First-principles data

r2SCAN + SOC gives electrons in BaGa4O7 in Pmn21 a highest power factor over relaxation time (300 K) of 2.5 ×10¹⁰ W/(m K² s), a highest power factor over relaxation time (600 K) of 6.9 ×10¹⁰ W/(m K² s) and a highest power factor over relaxation time (900 K) of 12 ×10¹⁰ W/(m K² s).
r2SCAN + SOC predicts that positive charge carriers (holes) in tetragonal LiSiBO$_4$ in I-4 has a Seebeck coefficient at 900 K (doping 1e+18 per cm³) of 893 μV/K, a Seebeck coefficient at 900 K (doping 1e+19 per cm³) of 695 μV/K, a Seebeck coefficient at 900 K (doping 1e+20 per cm³) of 496 μV/K and a Seebeck coefficient at 900 K (doping 1e+21 per cm³) of 298 μV/K.
r2SCAN + SOC gives positive charge carriers (holes) in triclinic Y$_2$SiO$_4$(CO$_3$) in P-1 (remark: The holes are so heavy that they may hop rather than move in bands, which the calculation assumes) a highest power factor over relaxation time (300 K) of 9.2 ×10¹⁰ W/(m K² s), a highest power factor over relaxation time (600 K) of 8.7 ×10¹⁰ W/(m K² s) and a highest power factor over relaxation time (900 K) of 7.9 ×10¹⁰ W/(m K² s).
r2SCAN+rVV10 gives orthorhombic CsDyZnTe$_3$ in Cmcm (remark: without LO-TO splitting) a highest zone-center phonon frequency of 189 cm-1.